Simulation summary

## Al27Sb26N [P1]
HSE results
heat of formation: -0.28 eV per atom

## Pr7ScNb8O32 [C2]
HSE results
heat of formation: -3.20 eV per atom

## Tl2Cu2ZrTe4 [C222]
r2SCAN+rVV10 results
heat of formation: -0.48 eV per atom

## SmNbN2 [Pnma]
r²SCAN results
heat of formation: -1.54 eV per atom

## KV3O8 [P21/m]
r²SCAN results
heat of formation: -2.54 eV per atom

## Y4Si3 [I-43d]
r²SCAN results
heat of formation: -0.83 eV per atom

## maleevite (BaSi2B2O8)
r²SCAN results
heat of formation: -3.00 eV per atom

## Ti3Mo2Ge3 [P63/mcm]
r²SCAN results
heat of formation: -0.53 eV per atom

## AgInSnSe4 [I-4]
r²SCAN results
heat of formation: -0.49 eV per atom

## CaV3O6 [P42/nmc]
r2SCAN+U results
heat of formation: -2.69 eV per atom

## Cr3Ni7 [C2/m]
r²SCAN results
heat of formation: 0.03 eV per atom

## Ti3Bi [Cmcm]
GGA-PBEsol results
heat of formation: -0.17 eV per atom

## pyroxmangite (MnSiO3) [P-1]
r2SCAN+U results
heat of formation: -2.71 eV per atom
experiment: MnSiO3 (rhodonite, P-1): formation enthalpy -1320.9 kJ/mol (298.15 K)

## W2O5 [Cmmm]
r²SCAN results
heat of formation: -2.18 eV per atom
experiment: W2O5 (phase not stated): formation enthalpy -337.9 kcal/mol (298 K)

## In5SnSb3Te [P1]
HSE06+D3 results
heat of formation: -0.12 eV per atom

## Mg7ZnGa16Te16Se16 [C2]
HSEsol results
heat of formation: -0.72 eV per atom